Calculated properties

MgZnO2 (Pmc21) by MACE-MPA-0 (machine-learned potential) -> formation energy -2.18 eV/atom
tetragonal Si₅C₄Ge (I-4) by PBE -> computed band gap 0.89 eV
tetragonal ZnHgI₄ (P-4m2), -0.8% uniaxial strain along [100] by r²SCAN+rVV10 -> energy relative to the unstrained cell 0.259 meV/atom, uniaxial stress, positive in tension -0.276 GPa
Hf2Ag (I4/mmm), -1.5% biaxial strain in the (001) plane by AM05 (remark: doubtful: differences from other cells or methods may come from unequal k-meshes, smearings or other settings) -> lowest optical phonon at the zone centre (negative if imaginary) 112.0 cm⁻¹
InSe, freestanding sheet, +1% biaxial strain in its plane by CHGNet 0.3.0 (machine-learned potential) (remark: without LO-TO splitting) -> highest zone-center phonon frequency 158 cm-1
orthorhombic NbAg (Cmmm) by r²SCAN+rVV10 -> formation energy 0.27 eV/atom
tetragonal SnGeSi₁₄ (P-42m), -3% uniaxial strain along [100] by GFN1-xTB (tight binding) -> volume 22.4 Å³/atom
tetragonal Sr₂ZrSnO₆ (P4/mmm) by PBEsol -> formation energy -2.84 eV/atom